Formula; Symmetry; System; Method; Remark; Surface energy σ [J/m²]; experiment
rock-salt NaCl; Fm-3m; (110) surface, 9.9 Å film; PET-OMat-S (machine-learned potential); -; 0.32; NaCl (Fm-3m): surface energy = 0.3 J/m² (single crystal)
zircon-type ThSiO4(110); -; 10.1 Å thick layer; r2SCAN+SOC; doubtful: it includes the strain energy of another functional's geometry; 1.25; -
monoclinic MoZrHf2C4(010); C2/m; 8.1 Å thick layer; PET-OMat-S (machine-learned potential); -; 2.79; -
rhombohedral ZnK4P2(11-20); R-3m; 5.7 Å thick layer; MACE-MPA-0 (machine-learned potential); -; 0.23; -
monoclinic PdTiSi2(010); P21/m; 3.5 Å thick layer; PET-OMat-S (machine-learned potential); -; 1.27; -
monoclinic NiRuSi4(100); C2/m; 6.3 Å thick layer; PBE; -; 1.18; -
monoclinic TiLuO3Cl(100); C2/m; 4.8 Å thick layer; PBE; -; 0.74; -
CoNiSi2; Pmm2; (110) surface, 4.3 Å film; PBEsol; -; 1.54; -